Simulation summary

| compound | symmetry | system | theory | remark | result |
|---|---|---|---|---|---|
| gas-phase reaction HiPr-amd → CH3CH(CH3)NHC(CH3)N + CH3CHCH3 | - | HiPr-amd: N,N'-diisopropylacetamidine | optB88-vdW//PBE0-D3(BJ) | not checked against measurements | enthalpy of reaction at 298 K 307.5 kJ/mol |
| In-doped zinc-blende Ga₀.₇₅Sc₀.₂₅N (12.5% of cations replaced) | - | zero pressure, one Ga₃₀Sc₁₂In₆N₄₈ SQS | DFT (r2SCAN) | not checked against measurements | lattice constant a 4.653 Å |
| gas-phase dissociative electron attachment e⁻ + InMe2(StBu) → InMe2 + StBu⁻ | - | - | r2SCAN-D4//ωB97X-D3(BJ) | not checked against measurements | minimum energy thermochemically required for the reaction at 0 K 1.11 eV |
| O(2×2)/Ru(0001) surface with hcp-site O at 1/4 ML coverage | - | C atom (bonded to 3 H and C; one of 3 alike) of intact adsorbed NEt3, θ = 0.99 nm⁻² | r2SCAN ΔSCF on r2SCAN+rVV10 geometries | not checked against measurements; the hole is probably overscreened in this small cell | core-level C 1s binding-energy shift (relative to C bonded to 3 H and C in gaseous NEt3, after adding the adsorbate-free surface's work function) -0.19 eV; final-state (screening) part of the C 1s shift (relative to C bonded to 3 H and C in gaseous NEt3, after adding the adsorbate-free surface's work function) -1.40 eV |
| RuO₂I⁺ → RuO₂⁺ + I (gas phase) | - | - | ωB97M-V//ωB97X-D3(BJ) | not checked against measurements; includes a large, rough spin-orbit shift; a ground state's spin is unsure | D(0 K) 2.12 eV |
| monoclinic hafnium oxide | #14 | titanium–oxygen defect pair (Ti_Hf–Oᵢ), charge +2, atom: O with 2 O at 1.46 to 1.49 Å, 1 Ti at 2.20 Å and 1 Hf at 2.70 Å, part of the defect | DFT (r2SCAN) | - | net Bader charge on O in the ground state -0.14 e |
| 3C-SiC (F-43m) with As on 3.7% of the C sites (1.8×10²¹ cm⁻³) | - | periodic array of neutral dopants, at the undoped r2SCAN lattice, no spin-orbit coupling | HSE06 on r2SCAN geometries | not checked against measurements | E_F − E_CBM 0.712 eV |
| a-HfO₂ on a-InGaZn₄O₇ | - | O atom (bonded to 4 Hf at 2.01 to 2.80 Å; 2.6 Å into the amorphous HfO2 from the interface) in a stack | HSE06 ΔSCF | atoms' shifts narrowly missed their lab check; one small model of the interface; includes this model's interface dipole | O 1s chemical shift from the average binding energy in the bulk-like region of the amorphous InGaZn₄O₇ -0.85 eV |
| cristobalite-like germanium diselenide | #122 | aluminum incorporated on the germanium sublattice (Al_Ge), Δμ_i = 0 for all elements, relative to the elemental phases | hybrid DFT (HSE06) | a lower state may be missing; not checked against measurements | E_form (E_F at midgap) -1.46 eV; most stable charge state with the Fermi level at midgap -1 e; defect formation energy at the valence band maximum (q = +1) -0.83 eV; defect formation energy at the valence band maximum (q = -1) -0.22 eV |
| bare C54-TiSi2(001) | - | surface Ti atom (bonded to 8 Si, and to O of the adsorbate; level with the adsorbate-free surface's top heavy atom; one of 2 alike) beside intact adsorbed acetic acid, coverage 0.64 per nm² | PBEsol ΔSCF on r2SCAN+rVV10 geometries | its lab check passed, but had no case like this; the thin slab distorts; the surface is metastable, as it has a lower form; its calibration, in a metal, may not carry over | Ti 2p3/2 core-electron binding energy (CEBE) from E_F on a scale anchored to one measured line 453.87 eV |
| CH₂CCHCCH₂ adsorbed on the Al-terminated θ-CuAl₂(001) surface | - | - | rev-vdW-DF2 | - | adsorbate net charge from Bader charge analysis -3.15 e; adsorbate-induced work function change, one adsorbate per 1.46 nm² 0.07 eV; highest unscaled harmonic adsorbate frequency ω_max 2959 1/cm |
| wurtzite gallium nitride | #186 | arsenic–vacancy defect pair (As_N–Va_Ga), total spin moment of 1 μB in the 0 charge state and 0 μB in the -1 charge state | hybrid DFT (HSE06) | the same atoms are lower as another defect; it has rearranged away from the named sites; the carrier changes its orbital on the way; one vibration describes it poorly; one charge is never the lowest (negative U); from an extrapolated curve; such barriers missed their lab check, and real ones can be far lower | E_b,n (classical, CC diagram, q = 0 before capture) 1.17 eV |
| a 5-atom Rh cluster on Cu(100) | - | lowest form found, unreacted with the surface | r2SCAN+rVV10 | this method missed its lab check; a larger cell may hold a lower, longer shape; the program warned about an electronic state | E_detach (one atom to an isolated adatom) 0.70 eV |
| bare NiSi (010) substrate (Pnma axes, b < a, c) | - | surface Si atom (bonded to 4 Ni and Si, and to F of the adsorbate; 0.1 Å above the adsorbate-free surface's top heavy atom; one of 2 alike) beside reacted MoF6 (split into F4Mo (on Ni and Si) and 2 × F (on Si)), θ = 0.89 nm⁻² | r2SCAN+rVV10 | the thin slab distorts; the surface is metastable, as it has a lower form; other products may be lower | length of the shortest silicon–nickel bond 2.30 Å; longest Si-Ni bond distance 2.42 Å; length of the Si–Si bond 2.47 Å; d(Si–F_ads) 1.60 Å |
| β-silicon nitride | - | antimony incorporated on the nitrogen sublattice (Sb_N), charge -3, spin 1/2, on the N site with 3 Si at a mean 1.74 Å, about C1 symmetry, nucleus: Sb with 3 Si at 2.39 to 2.69 Å, part of the defect and with the most spin | DD-PBE0 on HSE06 geometries | this charge is never the stable one; the isotropic part lacks core polarization | isotropic ¹²¹Sb hyperfine coupling constant -144 MHz; ¹²¹Sb dipolar hyperfine coupling T (A∥ = a_iso + 2T) 272 MHz |
| amorphous mixed oxide of indium, gallium and zinc in the atomic proportions 4:2:3 | - | Zn atom (bonded to 4 O at 1.91 to 2.17 Å), defect-free quenched configuration #1 | DFT (r2SCAN) | such values missed their lab check; a learned potential made the glass | ⁶⁷Zn quadrupole coupling constant (C_Q) -20.6 MHz; quadrupolar asymmetry parameter η_Q 0.86 |
| dehydrated amorphous SiO₂ with strained, exposed Si sites and 1.4 free OH/nm² | - | surface Si atom (bonded to 3 O, and to O of the adsorbate; 1.0 Å below the adsorbate-free surface's top heavy atom) beside reacted benzaldehyde (inserted into a surface Si-O bond), θ = 0.69 nm⁻² | HSE06 ΔSCF on r2SCAN+rVV10 geometries | its lab check passed, but had no case like this; one small patch, and a learned potential made the glass; the surface is metastable, as it has a lower form; other products may be lower | Si 2p3/2 binding energy (referenced to the vacuum level of the adsorbate-free surface, calibrated to one measured line) 108.75 eV; silicon 2p3/2 core-electron binding energy shift (ΔCEBE) from the same level in the substrate -0.10 eV |
| amorphous InGaZnO4 (cooled at 270 K/ps) | - | O atom (bonded to 2 In and 1 Zn at 1.94 to 2.07 Å), defect-free, quenched sample 5 | LAK on r2SCAN geometries | such values missed their lab check; a learned potential made the glass | ¹⁷O quadrupolar coupling constant C_Q 3.39 MHz |
| In(NCO)₃(g) dissociating to In(NCO)₂(g) and NCO(g) | - | - | B2GP-PLYP-D3(BJ)//ωB97X-D3(BJ) | not checked against measurements | bond strength (BDE, 0 K) 3.62 eV |
| isolated neutral H–Si atom pair | - | most stable electronic state found, E = 0 for the dissociated atoms | scalar-relativistic CCSD(T) | not checked against measurements | two-body interaction energy at 0.6 Å separation 34.82 eV; two-body interaction energy at 0.7 Å separation 20.62 eV; two-body interaction energy at 0.8 Å separation 11.43 eV; two-body interaction energy at 0.9 Å separation 5.552 eV; two-body interaction energy at 1 Å separation 1.834 eV; two-body interaction energy at 1.1 Å separation -0.473 eV |
| bixbyite indium oxide | #206 | yttrium incorporated on the indium sublattice (Y_In), In site with C2 symmetry, neutral charge state, defect concentration 1 × 10²⁰ cm⁻³ | HSE06 (partly with r2SCAN force constants) + T-matrix and Boltzmann transport | the same calculation in r2SCAN missed its lab check | average phonon-defect scattering rate at 0.5 THz 0.0030 ns⁻¹; average phonon-defect scattering rate at 1 THz 0.043 ns⁻¹; average phonon-defect scattering rate at 1.5 THz 0.21 ns⁻¹; average phonon-defect scattering rate at 2 THz 0.67 ns⁻¹; average phonon-defect scattering rate at 3 THz 3.5 ns⁻¹; average phonon-defect scattering rate at 4 THz 6.1 ns⁻¹ |
| reaction Mo(PhMe)2* → Mo(cyclo[C(CH2)CHCHCHCHCH])(PhMe)* + H* on Mo(110) | - | - | optB88-vdW//rev-vdW-DF2 | the same calculation in rev-vdW-DF2 missed its lab check | activation barrier relative to the adsorbed reactant 0.47 eV; transition-state energy relative to the gas-phase reactant -1.47 eV |
| dissociation of adsorbed CH₃C(CH₂)(CH₃)N into adsorbed CH₃C(CH₃)N and CH₂ on the Si-terminated Mo₃Si(110) surface | - | - | optB88-vdW//rev-vdW-DF2 | not checked against measurements | energy of reaction with all species adsorbed separately 0.52 eV |
| amorphous mixed oxide of indium, gallium and zinc in the atomic proportions 1:4:1 | - | In atom (bonded to 5 O; 3.42 Å from the defect) at an O vacancy holding one H (charge +1; as H on metal; the missing O was bonded to 1 In and 2 Ga; nearest metals Ga at 1.7 Å, Ga at 1.9 Å, In at 2.2 Å, Ga at 3.4 Å and In at 3.4 Å) | DFT (r2SCAN) | such values missed their lab check, which had only other elements; a learned potential made the glass | ¹¹⁵In quadrupole coupling C_Q (eQV_zz/h) 256 MHz; quadrupolar asymmetry parameter η_Q 0.74 |
| aqueous complexation reaction [Ru(H₂O)₆]3+ + C₃H₄N₂ = [Ru(C₃H₄N₂)(H₂O)₅]3+ + H₂O | - | ligand, in any protonation state: imidazole | PBE0-D3(BJ)/SMD//B3LYP-D4 with no outer waters | the same calculation in ωB97M-V/SMD missed its lab check; the method's mean absolute error on like measurements is 8.8 log units | decadic logarithm of the complexation constant at 25 °C 12.9 |
| an adlayer of SiH on Ir(211) | - | 1.09 nm² cell | optB88-vdW//rev-vdW-DF2 | lies above a mixture of thinner and denser layers in rev-vdW-DF2 | average formation energy per adsorbate at a coverage of 12.8 nm⁻², relative to gas-phase SiH₄ and H₂ -1.35 eV |
| In-Zn-O in the amorphous phase (In:Zn at. ratio 1:1) | - | O atom (bonded to 3 In and 1 Zn; 2.95 Å from the defect) at interstitial H (charge -1; as H on metal; nearest metals In at 1.8 Å, Zn at 2.3 Å, Zn at 2.7 Å, Zn at 2.9 Å and Zn at 3.0 Å) | DFT (r2SCAN) | such values missed their lab check; a learned potential made the glass; usually not the lowest form at this charge; includes a lasting rearrangement of the glass | ¹⁷O quadrupolar coupling constant C_Q 3.30 MHz; quadrupolar asymmetry parameter η_Q 0.35 |
| amorphous WSi2 | - | without spin | DFT (r2SCAN) | not checked against measurements; a learned potential made the glass; rough, from one cell | bulk modulus 180 GPa |
| 3-atom Ir cluster on the bare NiAl(110) surface | - | lowest-energy structure found, unreacted with the surface | r2SCAN+rVV10 | this method missed its lab check | E_b = [n E_adatom/slab − E_cluster/slab − (n − 1) E_slab]/n 0.46 eV; E_detach (one atom to an isolated adatom) 0.95 eV; energy per atom relative to the bulk metal 1.42 eV; cluster binding energy per atom with respect to atoms in vacuum (> 0 if bound) 6.16 eV |
| amorphous Ga₂O₃ | - | Ga atom (bonded to 4 O; to 5 O without the defect; 2.65 Å from the defect) at interstitial H (charge +1; as a hydroxyl; nearest metals Ga at 2.4 Å, Ga at 2.6 Å, Ga at 2.6 Å, Ga at 3.1 Å and Ga at 3.4 Å) | DFT (r2SCAN) | not checked against measurements; a learned potential made the glass; includes a lasting rearrangement of the glass; without the cell's charged background, about 0.2 eV higher per unit of positive charge; with the core hole its sign may differ | Ga 1s binding energy shift without final-state effects, relative to the Ga average in the defect-free film 0.43 eV; initial-state chemical shift of the Ga 1s XPS binding energy from the same atom's defect-free value 0.25 eV |
| gas-phase dissociative electron attachment e⁻ + YEtCl2 → YCl2 + C2H5⁻ | - | - | ωB97M-V//ωB97X-D3(BJ) | not checked against measurements | minimum energy thermochemically required for the reaction at 0 K 3.10 eV |
| 4H-silicon carbide | #186 | hydrogen diffusing interstitially, path: the lowest for long-range travel within one plane, charge +1 | DFT (r2SCAN) | a rival form or path lies close; not checked against measurements | activation volume for migration (positive when the barrier increases with pressure) -0.8 Å3; rate of change of the diffusion barrier with equibiaxial tensile strain in the (001) plane 38 meV/%; minimum strain derivative of the migration barrier over orientations, uniaxial stress along [100] (tensile strain positive) -10 meV/%; maximum strain derivative of the migration barrier over orientations, uniaxial stress along [100] (tensile strain positive) 65 meV/% |